Crystal	Symmetry	Case	Theory	Remark	Result
Mg5AuZn2	Fmmm	neutral Au self-interstitial (Au_{i}), 32-atom cell, μ_i = μ_i(pure element)	HSE06 hybrid DFT	doubtful: it includes the strain energy of another functional's geometry	defect formation energy -0.01 eV
monoclinic zinc molybdenum oxide	-	Re dopant on a Zn site (Re_{Zn}), 1-in-4 replacement	r2SCAN+D3(BJ)	doubtful: differences from other cells or methods may come from unequal k-meshes, smearings or other settings	largest spin moment on one atom 1.337 μB
Ba3In2Ge2(010)	Immm	slab thickness = 10.1 Å	r2SCAN+SOC	-	work function 2.75 eV
Ga2PAs	Pm	S dopant on a P site (S_{P}) (site 1 of 4), 1-in-8 replacement	HSE06 hybrid DFT	doubtful: it includes the strain energy of another functional's geometry	substitution energy 0.87 eV
RhPd2Cu9	P4/mmm	neutral vacant Rh site (Va_{Rh}), 48-site supercell	r2SCAN meta-GGA	-	density of states within about 0.4 eV of the Fermi level 0.482 states/eV per atom
InAlPSb	Pmc21	Sn substituting for Sb, 1 in 8	SCAN+rVV10	doubtful: it includes the strain energy of another functional's geometry	substitution energy 0.61 eV
CoS2Cl2(001)	C2/m	slab thickness = 7.0 Å	TM	doubtful: a missing or small moment may come from starting with too little spin, or none	work function 5.89 eV
MgScCu2(110)	Fm-3m	slab thickness = 8.9 Å	HSE06 hybrid DFT	-	work function 3.55 eV
La3Rh2Ag2Ge4	Immm	Pt dopant on an Ag site (Pt_{Ag}), 1-in-6 replacement	r2SCAN+SOC	-	density of states within about 0.4 eV of the Fermi level 0.581 states/eV per atom
YPt2GaSi	P4/nmm	(100) surface, 4.1 Å film	r2SCAN meta-GGA	-	mean distance to the nearest neighbour 2.486 Å; distance between the film's outermost nuclei 2.752 Å; shortest distance between two atoms 2.348 Å
V2MoFe	Pmma	-	vdW-DF	doubtful	computed band gap 0.00 eV
Ti2Mo3	R-3m	(11-20) surface, 13.2 Å film	r2SCAN+SOC	-	surface energy 2.52 J/m2
Sc6IrTe2	P31m	-	r2SCAN+SOC	-	density of states within about 0.4 eV of the Fermi level 0.950 states/eV per atom
MgRh2Si(001)	Cmcm	slab thickness = 17.5 Å	MGGAC	-	density of states within about 0.2 eV of the Fermi level 0.427 states/eV per atom
hafnium(III) nitride	P63/mmc	C dopant on a N site (C_{N}), 1-in-16 replacement	DFT (PBEsol)	-	density of states within about 0.4 eV of the Fermi level 0.188 states/eV per atom
Y4Rh3Au	P4/mmm	neutral Au-on-Rh antisite (site 1 of 2), 32-atom cell	vdW-DF2	-	density of states within about 0.4 eV of the Fermi level 0.588 states/eV per atom
IrRhPd	P-3m1	-	PET-OMat-S (machine-learned potential)	-	lowest optical phonon at the zone centre (negative if imaginary) 53.96 cm⁻¹
VTiSi4(110)	F222	slab thickness = 4.0 Å	SevenNet-l3i5 (machine-learned potential)	-	surface energy 1.69 J/m2
RhCo(110)	P4/mmm	slab thickness = 9.2 Å	r2SCAN meta-GGA	-	mean distance to the nearest neighbour 2.552 Å; distance between the film's outermost nuclei 7.572 Å; shortest distance between two atoms 2.515 Å
TiSn2TaS8	P2/m	sheet, 3 layers	HSE06+D3(BJ)	doubtful	work function 5.73 eV
Ag2In5	I4/mmm	Cd dopant on an In site (Cd_{In}) (site 2 of 3), 1-in-25 replacement	r2SCAN meta-GGA	doubtful: the k-mesh, or the interpolation on it, may be too coarse	lattice constant a 3.209 Å; lattice constant c 31.49 Å
MgZrRhIn	F-43m	Ta substituting for Zr, 1 in 16	r2SCAN meta-GGA	-	computed widest gap near the Fermi level 0.529 eV; computed gap between filled and empty levels 0.000 eV
Sr2CuO2ClI	I4mm	-	DFT (PBEsol)	-	density of states within about 0.4 eV of the Fermi level 0.165 states/eV per atom
Pb3CdSnS5(11-20)	R3m	slab thickness = 6.1 Å	HSE06 hybrid DFT	-	computed smallest direct gap 0.888 eV
L12 TiPt3	-	Au dopant on a Ti site (Au_{Ti}), dopant: Au, 25%	r2SCAN meta-GGA	-	density of states within about 0.4 eV of the Fermi level 0.575 states/eV per atom
BaAu3Ga2	P6/mmm	Hg dopant on an Au site (Hg_{Au}), 1-in-18 replacement	HSEsol	-	density of states within about 0.4 eV of the Fermi level 0.367 states/eV per atom
Sc4CuAg5	Cmmm	-	HSE06 hybrid DFT	-	density of states within about 0.4 eV of the Fermi level 0.501 states/eV per atom; energy of mixing from Sc2Ag3 and Sc2Cu3 in the I4/mmm structure 14.32 meV/atom
Mg3Y2Au2	Cmmm	-	rev-vdW-DF2	-	energy of formation -0.52 eV/atom
LaYCo2	Amm2	-	OFR2	-	computed band gap 0.00 eV
Zr2Ta3C5	I4/mmm	-	r2SCAN meta-GGA	-	computed band gap 0.00 eV
MoVS3Se	Cm	2D form, 2-layer stack	HSE06+D3(BJ)	doubtful	work function 6.13 eV
Ba4ZnCd3O4S4	Cm	-	SevenNet-0+D3(BJ) (machine-learned potential)	-	shear modulus (Hill average) 18.93 GPa; Young's modulus (Hill average) 51.04 GPa; highest zone-centre vibration of the computed cell 520.0 cm⁻¹; energy of mixing from BaCdOS and BaZnOS in the P63mc structure 0.493 meV/atom; Poisson's ratio (Hill average) 0.348; longitudinal speed of sound in a polycrystal 4.010 km/s